First-principles data

Within PBEsol ΔSCF on r2SCAN+rVV10 geometries, a surface Ga atom (bonded to 3 As, and to O of the adsorbate; 0.4 Å below the adsorbate-free surface's top heavy atom) beside intact adsorbed RuO4 on clean (110)-oriented GaAs surface (at a coverage of 0.74/nm²) (remark: its lab check passed, but had no case like this; partly dissociated, with a bond stretched by over 18%; a bond of the surface opens) is found to have a core-level Ga 2p3/2 binding-energy shift (relative to the substrate's own line) of -0.36 eV.
Within HISS, near-interface Al vacancy in Al2O3/Al0.25Ga0.75N(0001) (4.1 Å into the Al0.25Ga0.75N from interface 2 (N-face (000-1) Al0.25Ga0.75N against Al2O3), site bonded to 4 N) (remark: one site in one model; the same calculation in HSE06 missed its lab check) is found to have a transition level above valence band of Al0.25Ga0.75N (0/-1) of 1.92 eV, a transition level above valence band of Al0.25Ga0.75N (-1/-2) of 2.45 eV and a transition level above valence band of Al0.25Ga0.75N (-2/-3) of 2.89 eV.
The C_Al-Cl_O complex in α-Al2O3 (charge +1, spin 1/2, about C1 symmetry, nucleus: Al with 6 O at 1.81 to 2.04 Å, 3.03 Å from the atom with the most spin) was studied in HSE06 (remark: the isotropic part lacks core polarization), where its principal ²⁷Al hyperfine value (smallest in size) equals 16.8 MHz, its principal ²⁷Al hyperfine value (middle in size) equals 17.0 MHz and its principal ²⁷Al hyperfine value (largest in size) equals 22.2 MHz.
Within r²SCAN, Zn_i at the Al-terminated core of the 90° Shockley partial in AlAs (F-43m) (Burgers vector 1/6⟨112⟩, line along ⟨110⟩, glide plane (111), core structure: glide set, with the double-period reconstruction, one defect per 16.1 Å of line) is found to have a distance from Zn to its nearest atom (at the core, charge +2) of 2.44 Å, a Löwdin charge of Zn (at the core, charge +2) of 1.24 e, a distance of its best site from the core's centre (charge +2) of 1.3 Å and an excess Voronoi volume of its best site in the clean core (charge +2) of 1.3 %.
Within RPBE//rev-vdW-DF2, CO(ad) on Mo(321) precovered with the same species at an areal density of 9.0 nm⁻² (1.11 nm² surface supercell) (remark: the same calculation in rev-vdW-DF2 missed its lab check on clean surfaces; the surface itself rearranges; the layer rearranges into a lower form than its reference; the search may have missed a lower arrangement of the layer) is found to have an adsorption energy (negative if bound) of -0.68 eV and a change in adsorption energy from the clean surface (positive if weaker) of 0.91 eV.
A Ga atom (bonded to 4 O at 1.82 to 1.86 Å) (the lower in coupling of 2 such) in a-Ga2O3 (non-defective cell, melt-quench realization 8) was studied in r²SCAN (remark: such values missed their lab check; a learned potential made the glass), where its quadrupole coupling C_Q of ⁷¹Ga equals -13.7 MHz and its field-gradient asymmetry η equals 0.51.
An ordered monolayer of the aminosilane C8H21NSi (O-H* + R-SiMe2(NMe2) → O-SiMe2R* + HNMe2, R = butyl) on Si(111), with one OH on each top Si atom (molecular coverage 3.13 nm⁻², 2 per periodic cell) was studied in BEEF-vdW on rev-vdW-DF2 geometries (remark: not checked against measurements), where its reaction energy per molecule (from the uncoated surface and the gas, negative if favourable) equals -0.44 eV.
Within HISS, H interstitial adjacent to the In-terminated InP(001)/Al2O3 interface (0.7 Å into the amorphous Al2O3 from interface 2, the lower cation-terminated (001) face of InP against Al2O3, bonded to 1 O at charge +1, bonded to 1 In at charge -1) (remark: one site in one model; includes a wider rearrangement of the stack; the H stays a proton, with its electrons on the stack's own atoms; its depth differs with its charge; the same calculation in HSE06 missed its lab check) is found to have an effective correlation energy U (charge 0) of -1.70 eV.